DFT results

interstitial H atom near the interface of a SiO₂ layer on Si(111), 0.8 Å deep in the amorphous SiO₂ measured from interface #2, number of bonds: 1 to O for charge +1 e, 1 to Si for charge -1 e by hybrid DFT (HSE06) (remark: one site in one model; a metastable level; its rebonding leaves an atom further out short of a bond; this method missed its lab check; includes rebonding) -> unrelaxed charge transition level (0 → +1, initial-state geometry) with respect to the valence band top of Si 0.02 eV, Franck-Condon shift in the final state of the 0 → +1 charge transition 0.72 eV, mass-weighted atomic displacement on charge capture or emission, ΔQ (+1/0) 7.5 amu^½ Å
interstitial Si near the interface of Si4O5N2 on Si(001), 1.2 Å into the Si from interface 1, bonded to 1 N + 1 O + 1 Si at charge +2, bonded to 1 N + 3 Si at charge 0 by hybrid DFT (HSE06) (remark: one site in one model; a metastable level; this method missed its lab check; includes rebonding) -> unrelaxed charge transition level (+2 → +1, initial-state geometry) with respect to the valence band top of Si 0.81 eV, Franck-Condon shift in the final state of the +2 → +1 charge transition 0.38 eV, mass-weighted atomic displacement on charge capture or emission, ΔQ (+2/+1) 12.6 amu^½ Å